With G0W0@r2SCAN+U, we obtain for murdochite-type Ni6MnO8 (Fm-3m) (start: r²SCAN+U) a bandgap from one-shot GW on top of r2SCAN+U of 3.43 eV, a smallest direct QP gap between same-spin bands from one-shot GW on r2SCAN+U of 3.60 eV, a CBM exchange splitting (G0W0, r²SCAN+U starting point) of 0.63 eV and a VBM spin splitting from G0W0 with an r2SCAN+U starting point of 0.06 eV.